First-principles data

Crystal & Space group & System & Method & Remark & Substitution energy [eV] \\
\hline
CaMnC₂O₆ & R-3 & Bi_Ca defect, on 1 of 4 sublattice sites & mBEEF & doubtful: it includes the strain energy of another functional's geometry & 7.89 \\
Pt₂Al₃ & P-3m1 & Sc_Al defect (6-fold site), on 1 of 18 sublattice sites & DFT (r2SCAN) & - & 0.10 \\
Hf2Ta3Nb3C8 & C2/m & Mn substituting for Hf, 1 in 4 & SevenNet-l3i5 (machine-learned potential) & - & 3.70 \\
La2CrO6 & C2/c & Cl substituting for O (site 3 of 3), 1 in 24 & AM05 & doubtful: it includes the strain energy of another functional's geometry & 2.25 \\